Simulation summary

formula  case  functional  remark  result
the gas-phase reaction Ag(hfac)(CNMe) → Ag(hfac) + CNMe  CNMe: methyl isocyanide, hfac: hexafluoroacetylacetonato  a collision-limit estimate on r2SCAN-D4//PBE0-D3(BJ)  not checked against measurements  log10 of an upper bound on the high-pressure rate constant in s⁻¹ at 200 °C -1.4; log10 of an upper bound on the high-pressure rate constant in s⁻¹ at 300 °C 1.9
gas-phase reaction CuCp(CNMe) → CuCp + CNMe  CNMe: methyl isocyanide  a collision-limit estimate on PBE0-D3(BJ)  not checked against measurements  log10 of an upper bound on the high-pressure rate constant in s⁻¹ at 200 °C -6.8; log10 of an upper bound on the high-pressure rate constant in s⁻¹ at 300 °C -2.5; log10 of an upper bound on the high-pressure rate constant in s⁻¹ at 400 °C 0.5
gas-phase reaction Cr(CO)5(NCMe) → Cr(CO)4(NCMe) + CO  NCMe: acetonitrile  a collision-limit estimate on ωB97M(2)//PBE0-D3(BJ)  not checked against measurements  log10 of an upper bound on the high-pressure rate constant in s⁻¹ at 200 °C 0.5; log10 of an upper bound on the high-pressure rate constant in s⁻¹ at 300 °C 3.7; log10 of an upper bound on the high-pressure rate constant in s⁻¹ at 400 °C 5.9
the gas-phase reaction Rh(iPr-amd)(CO)2 → Rh(iPr-amd)(CO) + CO  iPr-amd: N,N'-diisopropylacetamidinato  a collision-limit estimate on r2SCAN-D4//PBE0-D3(BJ)  not checked against measurements  log10 of an upper bound on the high-pressure rate constant in s⁻¹ at 400 °C -0.6
the gas-phase reaction In(CF3)Cl2 → InCl2 + CF3  -  a collision-limit estimate on ωB97M(2)//PBE0-D3(BJ)  not checked against measurements  log10 of an upper bound on the high-pressure rate constant in s⁻¹ at 200 °C -6.8; log10 of an upper bound on the high-pressure rate constant in s⁻¹ at 300 °C -2.3; log10 of an upper bound on the high-pressure rate constant in s⁻¹ at 400 °C 0.8
gas-phase reaction [Ca(OMe)2]2 → 2 Ca(OMe)2  -  a collision-limit estimate on CCSD(T)//PBE0-D3(BJ)  not checked against measurements  log10 of an upper bound on the high-pressure rate constant in s⁻¹ at 200 °C -8.4; log10 of an upper bound on the high-pressure rate constant in s⁻¹ at 300 °C -3.7; log10 of an upper bound on the high-pressure rate constant in s⁻¹ at 400 °C -0.3
gas-phase reaction Zr(SiMe3)(OMe)3 → Zr(OMe)3 + SiMe3  -  a collision-limit estimate on CCSD(T)//PBE0-D3(BJ)  not checked against measurements  log10 of an upper bound on the high-pressure rate constant in s⁻¹ at 400 °C 0.0
gas-phase reaction InMe2(GeH3) → InMe2 + GeH3  -  a collision-limit estimate on ωB97M-V//PBE0-D3(BJ)  not checked against measurements  log10 of an upper bound on the high-pressure rate constant in s⁻¹ at 200 °C -10.3; log10 of an upper bound on the high-pressure rate constant in s⁻¹ at 300 °C -5.4; log10 of an upper bound on the high-pressure rate constant in s⁻¹ at 400 °C -2.0
gas-phase reaction AlH2Me → AlH2 + Me  -  a collision-limit estimate on r2SCAN-D4//PBE0-D3(BJ)  not checked against measurements  log10 of an upper bound on the high-pressure rate constant in s⁻¹ at 200 °C -17.9; log10 of an upper bound on the high-pressure rate constant in s⁻¹ at 300 °C -11.7; log10 of an upper bound on the high-pressure rate constant in s⁻¹ at 400 °C -7.4
gas-phase reaction Ti(nPr)(OMe)3 → Ti(OMe)3 + nPr  -  a collision-limit estimate on CCSD(T)//PBE0-D3(BJ)  not checked against measurements  log10 of an upper bound on the high-pressure rate constant in s⁻¹ at 200 °C -5.3; log10 of an upper bound on the high-pressure rate constant in s⁻¹ at 300 °C -0.8; log10 of an upper bound on the high-pressure rate constant in s⁻¹ at 400 °C 2.4
gas-phase reaction ZnMe(OSiMe3) → ZnMe + OSiMe3  -  a collision-limit estimate on PBE0-D3(BJ)  not checked against measurements  log10 of an upper bound on the high-pressure rate constant in s⁻¹ at 400 °C -15.1
gas-phase reaction [AlMe2Et]2 → 2 AlMe2Et  -  a collision-limit estimate on ωB97M(2)//PBE0-D3(BJ)  not checked against measurements  log10 of an upper bound on the high-pressure rate constant in s⁻¹ at 200 °C 12.5
gas-phase reaction HfCpMe3 → HfCpMe2 + Me  -  a collision-limit estimate on PBE0-D3(BJ)  not checked against measurements  log10 of an upper bound on the high-pressure rate constant in s⁻¹ at 200 °C -17.0; log10 of an upper bound on the high-pressure rate constant in s⁻¹ at 300 °C -10.9; log10 of an upper bound on the high-pressure rate constant in s⁻¹ at 400 °C -6.7
the gas-phase reaction Cu(acac)(NCMe) → Cu(acac) + MeCN  NCMe: acetonitrile, acac: acetylacetonato  a collision-limit estimate on ωB97M(2)//PBE0-D3(BJ)  not checked against measurements  log10 of an upper bound on the high-pressure rate constant in s⁻¹ at 200 °C 2.8
gas-phase reaction Ti(vinyl)(OMe)3 → Ti(OMe)3 + vinyl  -  a collision-limit estimate on ωB97M-V//PBE0-D3(BJ)  not checked against measurements  log10 of an upper bound on the high-pressure rate constant in s⁻¹ at 200 °C -9.4; log10 of an upper bound on the high-pressure rate constant in s⁻¹ at 300 °C -4.3; log10 of an upper bound on the high-pressure rate constant in s⁻¹ at 400 °C -0.8
gas-phase reaction Cr(Me-amd)3 → Cr(Me-amd)2 + Me-amd  Me-amd: N,N'-dimethylacetamidinato  a collision-limit estimate on r2SCAN-D4//PBE0-D3(BJ)  not checked against measurements  log10 of an upper bound on the high-pressure rate constant in s⁻¹ at 200 °C -12.7; log10 of an upper bound on the high-pressure rate constant in s⁻¹ at 300 °C -7.0; log10 of an upper bound on the high-pressure rate constant in s⁻¹ at 400 °C -3.0
gas-phase reaction Mo(CO)5(CNMe) → Mo(CO)4(CNMe) + CO  CNMe: methyl isocyanide  a collision-limit estimate on ωB97M-V//PBE0-D3(BJ)  not checked against measurements  log10 of an upper bound on the high-pressure rate constant in s⁻¹ at 200 °C 1.5; log10 of an upper bound on the high-pressure rate constant in s⁻¹ at 300 °C 4.5; log10 of an upper bound on the high-pressure rate constant in s⁻¹ at 400 °C 6.5
gas-phase reaction Ru(C2H4)(CO)4 → Ru(CO)4 + C2H4  -  a collision-limit estimate on PBE0-D3(BJ)  not checked against measurements  log10 of an upper bound on the high-pressure rate constant in s⁻¹ at 200 °C 5.3; log10 of an upper bound on the high-pressure rate constant in s⁻¹ at 300 °C 7.6
gas-phase reaction Ir(C5Me5)(chd) → Ir(C5Me5) + chd  chd: 1,3-cyclohexadiene  a collision-limit estimate on r2SCAN-D4//PBE0-D3(BJ)  not checked against measurements  log10 of an upper bound on the high-pressure rate constant in s⁻¹ at 200 °C -27.2; log10 of an upper bound on the high-pressure rate constant in s⁻¹ at 300 °C -18.7; log10 of an upper bound on the high-pressure rate constant in s⁻¹ at 400 °C -12.8
gas-phase reaction BMe2(CF3) → BMe2 + CF3  -  a collision-limit estimate on ωB97M(2)//PBE0-D3(BJ)  not checked against measurements  log10 of an upper bound on the high-pressure rate constant in s⁻¹ at 200 °C -29.8; log10 of an upper bound on the high-pressure rate constant in s⁻¹ at 300 °C -21.1; log10 of an upper bound on the high-pressure rate constant in s⁻¹ at 400 °C -15.1
the gas-phase reaction VCl3I → VCl3 + I  -  a collision-limit estimate on CCSD(T)//PBE0-D3(BJ)  not checked against measurements; the program warned about an electronic state  log10 of an upper bound on the high-pressure rate constant in s⁻¹ at 200 °C -2.1; log10 of an upper bound on the high-pressure rate constant in s⁻¹ at 300 °C 1.2; log10 of an upper bound on the high-pressure rate constant in s⁻¹ at 400 °C 3.4
gas-phase reaction Ru(vtms)(CO)4 → Ru(CO)4 + SiMe3(vinyl)  vtms: vinyltrimethylsilane  a collision-limit estimate on PBE0-D3(BJ)  not checked against measurements  log10 of an upper bound on the high-pressure rate constant in s⁻¹ at 200 °C 6.3; log10 of an upper bound on the high-pressure rate constant in s⁻¹ at 300 °C 8.7
the gas-phase reaction WCl5(NH3) → WCl5 + NH3  -  a collision-limit estimate on CCSD(T)//PBE0-D3(BJ)  not checked against measurements; spin-orbit coupling is treated only roughly  log10 of an upper bound on the high-pressure rate constant in s⁻¹ at 200 °C 5.0; log10 of an upper bound on the high-pressure rate constant in s⁻¹ at 300 °C 7.2; log10 of an upper bound on the high-pressure rate constant in s⁻¹ at 400 °C 8.7
gas-phase reaction ScCl2(OMe) → ScCl2 + OMe  -  a collision-limit estimate on PBE0-D3(BJ)  not checked against measurements  log10 of an upper bound on the high-pressure rate constant in s⁻¹ at 200 °C -33.5; log10 of an upper bound on the high-pressure rate constant in s⁻¹ at 300 °C -24.5; log10 of an upper bound on the high-pressure rate constant in s⁻¹ at 400 °C -18.1
the gas-phase reaction Fe(C5Me5)2 → Fe(C5Me5) + C5Me5  -  a collision-limit estimate on PBE0-D3(BJ)  not checked against measurements; the functionals disagree widely  log10 of an upper bound on the high-pressure rate constant in s⁻¹ at 200 °C -19.4; log10 of an upper bound on the high-pressure rate constant in s⁻¹ at 300 °C -11.9; log10 of an upper bound on the high-pressure rate constant in s⁻¹ at 400 °C -6.7
gas-phase reaction VCl3(NiPr2) → VCl3 + NiPr2  -  a collision-limit estimate on CCSD(T)//PBE0-D3(BJ)  not checked against measurements; the program warned about an electronic state  log10 of an upper bound on the high-pressure rate constant in s⁻¹ at 200 °C -13.1; log10 of an upper bound on the high-pressure rate constant in s⁻¹ at 300 °C -7.3; log10 of an upper bound on the high-pressure rate constant in s⁻¹ at 400 °C -3.2
gas-phase reaction Pt(PF3)2 → Pt(PF3) + PF3  -  a collision-limit estimate on PBE0-D3(BJ)  not checked against measurements  log10 of an upper bound on the high-pressure rate constant in s⁻¹ at 300 °C 0.5
gas-phase reaction VMe4 → VMe3 + Me  -  a collision-limit estimate on r2SCAN-D4//PBE0-D3(BJ)  not checked against measurements  log10 of an upper bound on the high-pressure rate constant in s⁻¹ at 300 °C -2.6; log10 of an upper bound on the high-pressure rate constant in s⁻¹ at 400 °C 0.4
gas-phase reaction TaCl5(PH3) → TaCl5 + PH3  -  a collision-limit estimate on r2SCAN-D4//PBE0-D3(BJ)  not checked against measurements  log10 of an upper bound on the high-pressure rate constant in s⁻¹ at 200 °C 10.7; log10 of an upper bound on the high-pressure rate constant in s⁻¹ at 300 °C 11.7; log10 of an upper bound on the high-pressure rate constant in s⁻¹ at 400 °C 12.5
gas-phase reaction [Hf(SiH3)4]2 → 2 Hf(SiH3)4  -  a collision-limit estimate on PBE0-D3(BJ)  not checked against measurements  log10 of an upper bound on the high-pressure rate constant in s⁻¹ at 200 °C -29.8; log10 of an upper bound on the high-pressure rate constant in s⁻¹ at 300 °C -20.3; log10 of an upper bound on the high-pressure rate constant in s⁻¹ at 400 °C -13.6
gas-phase reaction Y(SiH3)Cl2 → YCl2 + SiH3  -  a collision-limit estimate on CCSD(T)//PBE0-D3(BJ)  not checked against measurements  log10 of an upper bound on the high-pressure rate constant in s⁻¹ at 400 °C -1.4
gas-phase reaction TiEt(OMe)3 → Ti(OMe)3 + Et  -  a collision-limit estimate on CCSD(T)//PBE0-D3(BJ)  not checked against measurements  log10 of an upper bound on the high-pressure rate constant in s⁻¹ at 200 °C -5.2; log10 of an upper bound on the high-pressure rate constant in s⁻¹ at 300 °C -0.8; log10 of an upper bound on the high-pressure rate constant in s⁻¹ at 400 °C 2.3